Simulation summary

Calculations on AlCoRuTa (space group No. 99) with DFT (r2SCAN) yield a mean atomic volume of 13.8 Å3/atom.
With rigid-ion Morse (force field), we obtain for Ba2ZrTiO6 (space group Fm-3m) a mean atomic volume of 13.7 Å3/atom.